Computed values

[DFT (r2SCAN)] AgMg2InSe4 (Cm): formation energy = -0.98 eV/atom
[DFT (r2SCAN)] PtB (platinum monoboride) (R-3m), Al_i defect: voltage for one added Al atom = -0.01 V, volume that one added Al atom takes up = 21.7 Å³, change of the cell's net moment with one Al atom added = 0.00 μB
[r²SCAN+rVV10] PtTe5 (P2/m): shear modulus = 25 GPa, Young's modulus = 62 GPa
[r²SCAN+rVV10] TaTeS (001) (P2_1/m): surface energy = 0.21 J/m2
[vdW-DF-cx] Ca18Ga18TeSe17S27 (P3m1): formation energy = -1.32 eV/atom
[DFT (r2SCAN)] Sc3BC3 (P4/mmm): density = 3.50 g/cm³, energy above competing phases = -5 meV/atom, cohesive energy = 6.55 eV/atom, states at Fermi level = 0.28 per eV per atom
[DFT (r2SCAN)] Zr2RuOs (211) (Fm-3m): work function = 3.38 eV
[r²SCAN+rVV10] PdGaSn (F-43m): magnetic moment = 0.00 μB/atom